First-principles data

When Cu1 Se2 Y1 (space group P2/m, No. 10) is calculated with PBEsol, the Debye temperature from elastic constants is 272.8 K.
We ran LDA on Ga1 Na1 O4 Zn2 (space group I-42m, No. 121) and found that its formation enthalpy is -1.85 eV atom⁻¹.
When Ca1 Ge1 S4 Sr1 (space group Fdd2, No. 43) is calculated with HSE06, the computed electronic band gap is 3.33 eV.
When the (11-20) surface of MgYPt2Si2 (space group P-3m1) (8.4 Å film) is calculated with PBEsol, the electronic density of states near the Fermi level (within about 0.2 eV) is 0.576 states/eV per atom.
We ran PBEsol+D3(BJ) on a freestanding sheet of Ga3 S1 Se1 Te1 (space group Cm, No. 8) (1 layer) (remark: doubtful) and found that its EA is 3.84 eV.
We ran PBEsol on a (110)-oriented Ca2 Y1 Zn3 surface (space group P4/mmm, No. 123) (10.1 Å film) and found that its electronic density of states near the Fermi level (within about 0.2 eV) is 0.775 states/eV per atom.
We ran MS1 on magnesium metavanadate (MgV2O6) (space group C2/m, No. 12) (remark: doubtful: a label or description may not fit the structure that was computed) and found that its computed max. energy gap near EF is 2.895 eV and its computed ε(lowest unoccupied) − ε(highest occupied) is 2.895 eV.
We ran r2SCAN+SOC on a neutral Pt vacancy in PtAu4Ag (space group Cmmm) (36-atom cell) and found that its electronic density of states near the Fermi level (within about 0.4 eV) is 0.314 states/eV per atom.
We ran r2SCAN on Au substituting for Pd in Pd2Cu3 (space group C2/m) (1 in 12) and found that its electronic density of states near the Fermi level (within about 0.4 eV) is 0.355 states/eV per atom.
When K1 Na1 Nb1 O5 Sm1 (space group P4/nmm, No. 129) is calculated with HSE06, the computed ε(lowest unoccupied) − ε(highest occupied) is 0.099 eV and the highest spin moment of any atom is 4.990 μB.
When At1 Ba1 Bi1 Sr1 (space group R3m, No. 160) is calculated with rMS-RPBEl, the hole effective mass (harmonic mean over directions) is 0.447 m_e.
We ran PBEsol+DMFT on a (001) film of Cr3Co (about 8 Å thick ({110} on the underlying cubic axes), with Ni for the outermost Co) and found that its computed electronic band gap is 0.00 eV.
When neutral iron on the manganese site (Fe_Mn) in Fe1 Mn1 Si2 (space group P4/mmm, No. 123) (32-atom cell) is calculated with r2SCAN (remark: doubtful: a missing or small moment may come from starting with too little spin, or none), the electronic density of states near the Fermi level (within about 0.4 eV) is 0.664 states/eV per atom.
When gadolinium incorporated on the zirconium sublattice (Gd_Zr) in zirconium germanate (ZrGeO4) (space group I41/a, No. 88) (1 in 4) is calculated with OFR2, the total magnetization of the cell is 6 μB and the highest spin moment of any atom is 6.616 μB.
We ran PBE0 on neutral helium in an interstitial position (He_i) in Ga2 O4 Sn1 (space group Ama2, No. 40) (42-atom cell) and found that its computed max. energy gap near EF is 4.801 eV and its computed ε(lowest unoccupied) − ε(highest occupied) is 4.801 eV.
When tin incorporated on the gallium sublattice (Sn_Ga) (11-fold site) in Ga4 Mg7 (space group P-6m2, No. 187) (1 in 12) is calculated with TM (remark: doubtful: it includes the strain energy of another functional's geometry), the energy of substitution is -0.07 eV.
We ran r2SCAN+SOC on a neutral vacant titanium site (Va_Ti) in C3 Ti1 Zr2 (space group I4/mmm, No. 139) (30-atom cell) and found that its electronic density of states near the Fermi level (within about 0.4 eV) is 0.279 states/eV per atom.
We ran PET-MAD-S 1.6 (machine-learned potential) on the (10-10) face of polonium (Po) (space group R-3m, No. 166) (12.4 Å film) and found that its surface energy σ is 0.19 J m-2.
When As3 B1 Ga3 N1 (space group Cm, No. 8) is calculated with HSE06, the electronic density of states near the Fermi level (within about 0.2 eV) is 0.026 states/eV per atom.
We ran HSE06 on a (10-10)-oriented film of C1 O2 Zr6 (about 15 Å thick (on the ordered crystal's own axes), with S for the outermost O) and found that its work function φ is 3.30 eV.
When a (101)-oriented film of In2 Pt1 (about 11 Å thick, with Al for the outermost In) is calculated with HSE12, the computed electronic band gap is 0.00 eV.
We ran HSE06 on arsenic incorporated on the germanium sublattice (As_Ge) (site 1 of 5) in ordered Sn0.5Si3Ge2.5C (space group P1, No. 1) (1 in 10) and found that its electronic density of states near the Fermi level (within about 0.4 eV) is 0.106 states/eV per atom.
When neutral tellurium on the sulfur site (Te_S) (site 1 of 3) in S3 Se2 Te1 Zn6 (space group Cm, No. 8) (36-atom cell, from the pure elements) is calculated with GAM (remark: doubtful: it includes the strain energy of another functional's geometry), the formation energy E_f is 1.31 eV.
When the (110) surface of PdNi2Al3 (space group P4/mmm) (8.2 Å film) is calculated with r2SCAN+rVV10, the computed electronic band gap is 0.00 eV.